First-principles data

We ran DFT-PBEsol on the (001) face of VPtNi (space group C2/c, No. 15) (10.7 Å film) and found that its density of states within about 0.2 eV of the Fermi energy is 0.895 states/eV per atom.
We ran PET-MAD-S 1.6 (machine-learned potential) on In₃Ga₂P₃As₂ (space group Cm, No. 8) and found that its volume is 24.4 Å3/atom.
We ran SevenNet-l3i5 (machine-learned potential) on the neutral H interstitial in Na₃K₂F₅ (space group R-3m, No. 166) (30-atom cell, from the pure elements) and found that its defect formation energy is 2.95 eV.
We ran PBE+D3(BJ) on aluminum bromide (space group C2/m, No. 12) and found that its calculated bandgap is 3.57 eV.
We ran DFT-PBE on a neutral Ni vacancy defect in CaF2-type nickel disilicide (24-atom cell) and found that its mean outward NN displacement Δr around the defect is -0.084 angstrom and its largest displacement magnitude among host-lattice atoms is 0.158 angstrom.
When the neutral He interstitial in Sc₄Ir₇Si₆ (space group Im-3m, No. 229) (34-atom cell, from the pure elements) is calculated with DFT-r2SCAN, the defect formation energy is 2.65 eV.
We ran DFT-PBE on a thin (0001)-oriented layer of Ti₃In (about 7 Å thick, with Ga for the outermost In) and found that its density of states within about 0.2 eV of the Fermi energy is 1.424 states/eV per atom, its spin polarization P close to the Fermi level is 26.69 % and its largest atomic spin magnetic moment is 0.772 μB.
When a neutral Ni vacancy (site 2 of 3) in PtNi3Si4 (space group Pm) (32-atom cell) is calculated with DFT-PBE, the density of states within about 0.4 eV of the Fermi energy is 0.301 states/eV per atom.